Calculated properties

| Crystal | System | Functional | Remark | Result |
|---|---|---|---|---|
| coincidence interface of Ir(111) with O-terminated α-quartz SiO2(0001) | matched at 13:4 surface cells, rotated by 13.9°, SiO2 strained by -0.4% and -0.4% | r2SCAN+rVV10 | the same calculation in r2SCAN missed its lab check; an idealized interface; the partner has distorted; the bare oxygen-rich face may have a lower form | work of adhesion 3.92 J/m² |
| 2Al+1Ga-backed N dangling-bond trap near Si3N4 on polar-face Al0.25Ga0.75N | 0.8 Å into the Al0.25Ga0.75N from interface 2, the N face, (000-1), of Al0.25Ga0.75N against Si3N4, total charge 0, reaction: N-H + H′2 → N-H′ + HH′ | r2SCAN+rVV10 | one path at one site in one model; an end point may not be fully relaxed; more than one step, with one saddle converged; not checked against measurements | energy of the transition state relative to the neutral passivated site alone and H2 in the gas 1.08 eV |
| a free-standing (100) film of 8 cation layers cut from θ (C2/m) Al2O3 | indexed on a 11.8 × 2.9 × 5.6 Å cell, bare | r2SCAN+rVV10 | not checked against measurements | mean bond length in cation layer 1 (counted from the surface, mean of both faces) 1.839 Å; mean bond length in cation layer 2 (counted from the surface, mean of both faces) 1.848 Å; mean bond length in cation layer 3 (counted from the surface, mean of both faces) 1.850 Å; mean bond length in cation layer 4 (counted from the surface, mean of both faces) 1.849 Å |
| amorphous In-Ga-Zn-O (In:Ga:Zn = 5:1:3) | O atom (bonded to 4 In; 3.38 Å from the defect) at an O vacancy holding one H (charge -1; as H on metal; the missing O was bonded to 1 Ga and 2 Zn; nearest metals In at 1.6 Å, In at 1.8 Å, Zn at 1.9 Å, Zn at 3.5 Å and In at 3.6 Å) | r2SCAN | not checked against measurements; a learned potential made the glass; it may ionize in a larger cell; metals trap two of the electrons, and in HSE06 such forms are almost never as stable as charge +1; without the cell's charged background, about 0.2 eV higher per unit of positive charge; with the core hole its sign may differ | initial-state O 1s binding-energy shift (relative to its element's mean in the defect-free film) 0.03 eV; initial-state O 1s binding-energy shift (relative to the same atom without the defect) -0.01 eV |
| melt-quenched amorphous InGaZnO4 (quench rate 3 K/ps) | Ga atom (bonded to 4 O; 3.54 Å from the defect) at an O vacancy holding one H (charge +1; as H on metal; the missing O was bonded to 1 In, 1 Ga and 2 Zn; nearest metals Ga at 1.9 Å, Zn at 2.1 Å, Zn at 2.5 Å, In at 2.6 Å and Ga at 3.5 Å) | r2SCAN | not checked against measurements; a learned potential made the glass; without the cell's charged background, about 0.2 eV higher per unit of positive charge; with the core hole its sign may differ | initial-state Ga 1s binding-energy shift (relative to its element's mean in the defect-free film) -0.10 eV; initial-state Ga 1s binding-energy shift (relative to the same atom without the defect) 0.18 eV |
| vacant Si site near the boundary between Si4O5N2 and a Si(001) substrate | 5.0 Å into the Si from interface 2, at a site bonded to 4 Si | HSE06 | one site in one model; one charge is only metastable; this method missed its lab check | vertical level above valence band of Si (charge +2 to +1) 0.04 eV; relaxation energy after the vertical transition (charge +2 to +1) 0.17 eV; vertical level above valence band of Si (charge +1 to +2) -0.28 eV; relaxation energy after the vertical transition (charge +1 to +2) 0.15 eV; mass-weighted displacement ΔQ between the charge states (+2/+1) 2.0 amu^½ Å |
| C2H6 on amorphous Si3N4 bearing NH2 and NH at 4.3 and 4.3 per nm², respectively | coverage 0.86 per nm², intact | ωB97M-V//r2SCAN+rVV10 | not checked against measurements; one small patch, and a learned potential made the glass; the surface is metastable, as it has a lower form | adsorption energy (negative if bound) -0.34 eV |
| an isolated pair of neutral Ag and W atoms | lowest electronic state found | scalar-relativistic r2SCAN | - | highest occupied orbital energy (0.9 Å apart) -3.98 eV; highest occupied orbital energy (1 Å apart) -4.18 eV; highest occupied orbital energy (1.1 Å apart) -4.40 eV; highest occupied orbital energy (1.2 Å apart) -4.52 eV; highest occupied orbital energy (1.3 Å apart) -4.27 eV; highest occupied orbital energy (1.4 Å apart) -4.42 eV |
| dehydrated a-SiO2 (strained, exposed Si sites, 1.4 free OH nm⁻²) | O atom (in C5HF6O2; bonded to C, and to Si of the surface) of reacted hexafluoroacetylacetone (enol) (split into C5HF6O2 (on Si) and H (on O)), coverage 0.69 per nm² | r2SCAN ΔSCF on r2SCAN+rVV10 geometries | not checked against measurements; one small patch, and a learned potential made the glass; the surface is metastable, as it has a lower form; other products may be lower | core-level O 1s binding-energy shift (relative to O bonded to C in gaseous Hhfac) 0.52 eV; initial-state part of the O 1s shift (relative to O bonded to C in gaseous Hhfac) 0.85 eV; final-state (screening) part of the O 1s shift (relative to O bonded to C in gaseous Hhfac) -0.33 eV |
| c-silicon | substitutional As atom complexed with a substitutional C atom, net spin 1 μB at charge 0 and 0 μB at charge -1 | r2SCAN | the pair isn't bound at some charges; such values missed their lab check | emission width at 0 K (hole capture at charge -1) 0.14 eV |
| single Cu atom adsorbed on clean ZrN(100) | - | RPBE | the same calculation in r2SCAN+rVV10 missed its lab check on barriers; the program warned about an electronic state | hopping diffusion barrier in the easiest direction 0.029 eV |
| cubic strontium titanate | Sn dopant on a Ti site | HSE06 | this charge state isn't settled | distance from the Sn atom to its nearest neighbour, O (charge 0) 2.02 Å; displacement of the Sn atom from the lattice site (charge 0) 0.00 Å |